Simulation summary

Compound; Space group; Theory; Remark; Result
Pb₂C; I4̄m2, tetragonal; MACE-MPA-0 (machine-learned potential); doubtful: the cell is unstable against strain in DFT; "shear modulus (Hill average) 6.50 GPa; Young's modulus (Hill average) 18.37 GPa; elastic constant C11 67.33 GPa; elastic constant C12 16.42 GPa; elastic constant C13 26.28 GPa; elastic constant C33 49.07 GPa"
CaRu2BGe2; P4/mmm; PET-OMAD-S (machine-learned potential); -; "shear modulus (Hill average) 89.26 GPa; Young's modulus (Hill average) 220.8 GPa; elastic constant C11 350.2 GPa; elastic constant C12 75.52 GPa; elastic constant C13 47.27 GPa; elastic constant C33 244.2 GPa"
ScZrRhCu; F4̄3m, cubic; PET-OMAD-S (machine-learned potential); -; "shear modulus (Hill average) 40.27 GPa; Young's modulus (Hill average) 109.5 GPa; elastic constant C11 170.6 GPa; elastic constant C12 109.6 GPa; elastic constant C44 48.48 GPa; Poisson's ratio (Hill average) 0.359"
Li₂CaMgBrCl₅; P1, triclinic; PET-MAD-S 1.6+D3(BJ) (machine-learned potential); -; "shear modulus (Hill average) 17.19 GPa; Young's modulus (Hill average) 44.02 GPa; highest zone-centre vibration of the computed cell 324.8 cm⁻¹; energy of mixing from Li2CaMgCl6 and Li2CaMgBr6 in the R3 structure 0.328 meV/atom; Poisson's ratio (Hill average) 0.281; longitudinal speed of sound in a polycrystal 4.701 km/s"
BaAg₂Zn; R3̄m, rhombohedral; MACE-MPA-0 (machine-learned potential); -; "shear modulus (Hill average) 14.48 GPa; Young's modulus (Hill average) 37.59 GPa; elastic constant C11 65.86 GPa; elastic constant C12 29.78 GPa; elastic constant C13 14.55 GPa; elastic constant C33 41.97 GPa"
Bi₃SbNb₄O₁₆; P1, triclinic; PBEsol; doubtful: the cell isn't fully relaxed; "shear modulus (Hill average) 47.66 GPa; Young's modulus (Hill average) 120.5 GPa; highest zone-centre vibration of the computed cell 868.5 cm⁻¹; energy of mixing from BiNbO4 and SbNbO4 in the P-1 structure -1.115 meV/atom; Poisson's ratio (Hill average) 0.264; longitudinal speed of sound in a polycrystal 4.589 km/s"
BaBi₂O₆; P3̄1m, trigonal; r2SCAN; -; "shear modulus (Hill average) 31.87 GPa; Young's modulus (Hill average) 84.00 GPa; elastic constant C11 160.4 GPa; elastic constant C12 86.65 GPa; elastic constant C13 45.01 GPa"
CdTiTeO6; P312; PBEsol; -; "shear modulus (Hill average) 47.02 GPa; Young's modulus (Hill average) 125.1 GPa; elastic constant C11 255.2 GPa; elastic constant C12 137.7 GPa; elastic constant C13 70.55 GPa"
Hf2CS; R3m; SevenNet-l3i5 (machine-learned potential); -; "shear modulus (Hill average) 85.24 GPa; Young's modulus (Hill average) 221.2 GPa; energy relative to the P63/mmc structure 51.45 meV/atom; Poisson's ratio (Hill average) 0.297; longitudinal speed of sound in a polycrystal 5.180 km/s; transverse speed of sound in a polycrystal 2.781 km/s"
NbMnFeSn; F4̄3m, cubic; PET-OMat-S (machine-learned potential); -; "shear modulus (Hill average) 95.23 GPa; Young's modulus (Hill average) 246.1 GPa; elastic constant C11 323.4 GPa; elastic constant C12 134.6 GPa; elastic constant C44 95.75 GPa; Poisson's ratio (Hill average) 0.292"
ordered Ti₃Mo₀.₅W₀.₅Co₂; I4/mmm, tetragonal; EAM (force field); -; "shear modulus (Hill average) 53.37 GPa; Young's modulus (Hill average) 142.9 GPa; highest zone-centre vibration of the computed cell 296.0 cm⁻¹; energy of mixing from Ti3WCo2 and Ti3MoCo2 in the P4/mmm structure 0.506 meV/atom; Poisson's ratio (Hill average) 0.339; longitudinal speed of sound in a polycrystal 5.458 km/s"
La2Cu2GeAl; P-6m2; PET-OMat-S (machine-learned potential); -; "shear modulus (Hill average) 22.44 GPa; Young's modulus (Hill average) 60.49 GPa; elastic constant C11 105.0 GPa; elastic constant C12 58.65 GPa; elastic constant C13 51.94 GPa; elastic constant C33 74.19 GPa"
KCu₃S₂; P3̄m1, trigonal; PET-OMAD-S (machine-learned potential); -; "shear modulus (Hill average) 10.83 GPa; Young's modulus (Hill average) 27.24 GPa; elastic constant C11 44.88 GPa; elastic constant C12 18.55 GPa; elastic constant C13 11.42 GPa; elastic constant C33 17.87 GPa"
ordered Ta₀.₇₅Nb₀.₂₅AsP; P1, triclinic; PET-MAD-S 1.6 (machine-learned potential); -; "shear modulus (Hill average) 85.62 GPa; Young's modulus (Hill average) 211.4 GPa; highest zone-centre vibration of the computed cell 345.4 cm⁻¹; energy of mixing from NbAsP and TaAsP in the C2/m structure 0.582 meV/atom; Poisson's ratio (Hill average) 0.234; longitudinal speed of sound in a polycrystal 5.360 km/s"
MgScIrGe; F4̄3m, cubic; PET-OMat-S (machine-learned potential); -; "shear modulus (Hill average) 31.62 GPa; Young's modulus (Hill average) 87.12 GPa; elastic constant C11 126.6 GPa; elastic constant C12 114.4 GPa; elastic constant C44 78.58 GPa; Poisson's ratio (Hill average) 0.377"
InFeCl₆; P1̄, triclinic; PBEsol; -; "shear modulus (Hill average) 21.45 GPa; Young's modulus (Hill average) 51.73 GPa; highest zone-centre vibration of the computed cell 302.2 cm⁻¹; Poisson's ratio (Hill average) 0.206; longitudinal speed of sound in a polycrystal 4.041 km/s; transverse speed of sound in a polycrystal 2.459 km/s"